DFT results

Q: What does r2SCAN give for ordered Sn0.375Si0.125Ge0.5 [Cm] (-3% uniaxial strain along [001]) (remark: without LO-TO splitting)?
A: The highest-frequency Γ mode without LO–TO splitting is 346 cm⁻¹.

Task: estimate the PET-OMat-S (machine-learned potential) result for Nb3MoC2N2 [P4/mmm] (remark: without LO-TO splitting).
Answer: highest-frequency Γ mode without LO–TO splitting 536 cm⁻¹

Q: What does HSE06 give for Cd4HgS4Te [Imm2] (+2% biaxial strain in the (001) plane) (remark: without LO-TO splitting)?
A: The highest-frequency Γ mode without LO–TO splitting is 266 cm⁻¹.

Q: What does SevenNet-l3i5 (machine-learned potential) give for RbNaSeO4 [I-4] (remark: without LO-TO splitting)?
A: The highest-frequency Γ mode without LO–TO splitting is 820 cm⁻¹.

Task: estimate the HSE06 result for MgMoF6 [R-3] (remark: without LO-TO splitting).
Answer: highest-frequency Γ mode without LO–TO splitting 684 cm⁻¹

Q: What does r²SCAN+D3(BJ) give for K2RbFrOI2 [I4mm] (remark: without LO-TO splitting)?
A: The highest-frequency Γ mode without LO–TO splitting is 269 cm⁻¹.

Q: What does MACE-MPA-0 (machine-learned potential) give for MnK2Cl5Br [I4mm] (remark: without LO-TO splitting)?
A: The highest-frequency Γ mode without LO–TO splitting is 320 cm⁻¹.

Q: What does PBEsol give for Rb2TlPO4 [Imm2] (remark: without LO-TO splitting)?
A: The highest-frequency Γ mode without LO–TO splitting is 991 cm⁻¹.

Task: estimate the HSE06 result for PtScMg [Cmcm] (-1.5% biaxial strain in the (001) plane) (remark: without LO-TO splitting).
Answer: highest-frequency Γ mode without LO–TO splitting 379 cm⁻¹

Q: What does rVV10 give for 1T-silicon ditelluride [P-3m1] (+1% uniaxial strain along [11-20]) (remark: without LO-TO splitting)?
A: The highest-frequency Γ mode without LO–TO splitting is 268 cm⁻¹.

Q: What does HSE06 give for NiFeMn2 [Pmm2] (at 4 GPa) (remark: without LO-TO splitting)?
A: The highest-frequency Γ mode without LO–TO splitting is 339 cm⁻¹.

Task: estimate the PBEsol result for NbTl2FrS4 [I-42m] (-0.8% uniaxial strain along [110]) (remark: without LO-TO splitting).
Answer: highest-frequency Γ mode without LO–TO splitting 420 cm⁻¹

Q: What does LDA give for CdCsP [P-6m2] (remark: without LO-TO splitting)?
A: The highest-frequency Γ mode without LO–TO splitting is 296 cm⁻¹.

Q: What does r2SCAN give for ordered CaZn2STe0.5Se1.5 [C2] (remark: without LO-TO splitting)?
A: The highest-frequency Γ mode without LO–TO splitting is 298 cm⁻¹.

Task: estimate the r2SCAN result for MnCu2SiSe4 [I-42m] (+1.6% biaxial strain in the (001) plane) (remark: without LO-TO splitting).
Answer: highest-frequency Γ mode without LO–TO splitting 392 cm⁻¹

Q: What does rVV10 give for ruthenium(VIII) oxide [C2/c] (remark: without LO-TO splitting)?
A: The highest-frequency Γ mode without LO–TO splitting is 933 cm⁻¹.